DFT results

| compound | space group | case | functional | result |
|---|---|---|---|---|
| HgTe₂Zn | I4̄2d, tetragonal | - | r²SCAN+rVV10 | r2SCAN-BTE phonon thermal conductivity at room temperature, maximised over all directions 1.12 W/m·K |
| NiSi3P4 | I-42m | - | r²SCAN | r2SCAN-BTE phonon thermal conductivity at room temperature, maximised over all directions 48.62 W/m·K; increase in κL from natural abundance to isotopically pure at room temperature in r2SCAN 4.1 % |
| ZnAl2Te4 | I-4 | - | r²SCAN | r2SCAN-BTE phonon thermal conductivity at room temperature, maximised over all directions 6.58 W/m·K |
| K2HgSnSe4 | I-42m | - | r²SCAN | r2SCAN-BTE phonon thermal conductivity at room temperature, maximised over all directions 1.15 W/m·K |
| Al₅Sb₃Te₃ | Pmm2, orthorhombic | - | r²SCAN | r2SCAN-BTE phonon thermal conductivity at room temperature, maximised over all directions 13.46 W/m·K |
| O₅Te₂ | P2₁, monoclinic | - | r²SCAN | r2SCAN-BTE phonon thermal conductivity at room temperature, maximised over all directions 9.05 W/m·K |
| GaAlSb2 | I-42d | temperature: 300 | r²SCAN | r2SCAN-BTE phonon thermal conductivity at room temperature, maximised over all directions 43.88 W/m·K; mean κ_lat at room temperature with no phonon–isotope scattering (r2SCAN phonon BTE) 43.66 W/m·K; 4ph scattering rate Γ_4ph normalised by the total rate for heat-carrying modes at room temperature (BTE with r2SCAN force constants) 16.2 %; Λ at κ_cum/κL = 0.5 (r2SCAN phonon BTE, 300 K) 1311.7 nm; a-axis lattice thermal conductivity at room temperature (r2SCAN, phonon BTE) 43.88 W/m·K; r2SCAN lattice thermal conductivity κL in the b direction at room temperature from the phonon Boltzmann equation 43.88 W/m·K |
| ScSbTe3 | Pnma | - | r²SCAN+rVV10 | r2SCAN-BTE phonon thermal conductivity at room temperature, maximised over all directions 2.17 W/m·K |
| Al₄C₄Si | Pnma, orthorhombic | temperature: 300 | r²SCAN | r2SCAN-BTE phonon thermal conductivity at room temperature, maximised over all directions 18.74 W/m·K; mean κ_lat at room temperature with no phonon–isotope scattering (r2SCAN phonon BTE) 17.89 W/m·K; 4ph scattering rate Γ_4ph normalised by the total rate for heat-carrying modes at room temperature (BTE with r2SCAN force constants) 5.0 %; Λ at κ_cum/κL = 0.5 (r2SCAN phonon BTE, 300 K) 62.8 nm; a-axis lattice thermal conductivity at room temperature (r2SCAN, phonon BTE) 18.01 W/m·K; r2SCAN lattice thermal conductivity κL in the b direction at room temperature from the phonon Boltzmann equation 18.74 W/m·K |
| CuInSiTe₄ | I4̄, tetragonal | - | r²SCAN+rVV10 | r2SCAN-BTE phonon thermal conductivity at room temperature, maximised over all directions 5.26 W/m·K |
| InMg₂N₄Sb | Pc, monoclinic | temperature: 300 | r²SCAN | r2SCAN-BTE phonon thermal conductivity at room temperature, maximised over all directions 41.88 W/m·K; mean κ_lat at room temperature with no phonon–isotope scattering (r2SCAN phonon BTE) 39.16 W/m·K; 4ph scattering rate Γ_4ph normalised by the total rate for heat-carrying modes at room temperature (BTE with r2SCAN force constants) 3.2 %; Λ at κ_cum/κL = 0.5 (r2SCAN phonon BTE, 300 K) 335.6 nm; a-axis lattice thermal conductivity at room temperature (r2SCAN, phonon BTE) 36.14 W/m·K; r2SCAN lattice thermal conductivity κL in the b direction at room temperature from the phonon Boltzmann equation 37.39 W/m·K |
| AlCuTe₄Zn₂ | I4̄2m, tetragonal | - | r²SCAN+rVV10 | r2SCAN-BTE phonon thermal conductivity at room temperature, maximised over all directions 12.64 W/m·K; relative increase in κph at room temperature with all elements monoisotopic (r²SCAN including dispersion forces) 2.74 % |